Simulation summary

Task: estimate the r2SCAN+U result for MoSi2O5(PO4) in Ccc2 (remark: the magnetic order is undecided).
Answer: magnetization M 0.0 Bohr magnetons per atom

Task: estimate the r2SCAN+U result for triclinic sodium iron trifluoride in P-1, No. 2.
Answer: magnetization M 0.8 Bohr magnetons per atom

Task: estimate the PBE0 result for KSbF6 in F-43m.
Answer: magnetization M 0.0 Bohr magnetons per atom

Q: What does HSE06 hybrid DFT give for ZrO2 in P42/nmc?
A: The magnetization M is 0.0 Bohr magnetons per atom.